Calculated properties

GaB3N3As (Cm) by BLYP => theoretical bandgap energy 0.63 eV
Hf2Zr2CN3 (R-3m, no. 166), biaxial ε_∥ = -1.5%, (0001) plane by PBE => length of lattice vector a 3.202 Å, c lattice constant 32.23 Å, theoretical density 10.33 g/cm³, mean nearest-neighbor separation 2.259 Å, shortest center-to-vertex distance in the C coordination polyhedron 2.279 Å, maximum distance from C to its first-shell neighbors 2.279 Å
mu-Nb6Fe7 (R-3m), -1% biaxial strain in the (0001) plane by PBE => atomic volume 13.8 Å³ per atom
HfNbO4 (P-4m2) by PBE (remark: doubtful: it includes the strain energy of another functional's geometry) => enthalpy of formation -2.84 eV per atom
Fe2CoPd (P4/mmm, no. 123), biaxial ε_∥ = -2.4%, (001) plane by EAM (force field) => atomic volume 12.3 Å³ per atom
In6AsSb5 (P-4m2) by PET-OMat-S (machine-learned potential) => C44 25.01 GPa, Hill-averaged Poisson ratio 0.303, empirically predicted hardness H_V 2.739 GPa, longitudinal wave speed c_L in a polycrystal 3.455 km/s, polycrystalline transverse sound velocity 1.837 km/s, elastic Debye temperature θ_D 186.2 K
In2BPAs2 (I-4m2) by HSE06+D3(BJ) => theoretical direct gap E_g,dir 0.510 eV
Pb4SSe3 (Pmmm, no. 47) by PBEsol => enthalpy of formation -0.54 eV per atom